According to r2SCAN, Sn at the Σ9 symmetric tilt grain boundary with [1-10] tilt axis and (221) habit plane in fcc Rh (substituting for Rh 1.7 Å from the boundary plane, one solute atom per 0.87 nm²) (remark: this method missed its lab check) has an E_seg relative to a substitutional site in bulk Rh (negative if bound) of -0.25 eV. At the r2SCAN level, Mn at the Rh/SiO2 coincidence phase boundary, (111) plane of Rh against the O-terminated (0001) plane of α-quartz SiO2 (substituting for Rh 1.4 Å from the interface plane, towards the SiO2, one solute atom per 0.81 nm², matched at 13:4 surface cells, rotated by 13.9°, SiO2 strained by -1.5% and -1.5%) (remark: not checked against measurements; an idealized interface, with no sites tried inside the SiO2) shows an E_seg relative to a substitutional site in bulk Rh (negative if bound) of -1.67 eV. At the r2SCAN level, Pd at the Rh/β-Si3N4 coincidence phase boundary, (111) plane of Rh against (0001) plane of β-Si3N4 (substituting for Rh 1.1 Å from the interface plane, one solute atom per 1.56 nm², matched at 25:3 surface cells, rotated by 30°, Si3N4 strained by 2% and 2%) (remark: not checked against measurements; an idealized interface, with no sites tried inside the Si3N4) shows an E_seg relative to a substitutional site in bulk Rh (negative if bound) of -0.38 eV. According to r2SCAN, Zn segregant at the Ta-terminated Rh(111)/WC-type TaN(0001) coincidence interface (substituting on the most compressed Rh site, one solute atom per 1.00 nm², matched at 16:13 surface cells, rotated by 13.9°, TaN strained by 1.5% and 1.5%) (remark: not checked against measurements; an idealized interface, with no sites tried inside the TaN) has an E_seg relative to a substitutional site in bulk Rh (negative if bound) of -0.09 eV.